Task: estimate the PBEsol result for hexagonal InAl3 (P63/mmc) (remark: doubtful: it includes the strain energy of another functional's geometry).
Answer: ΔHf 0.15 eV per atom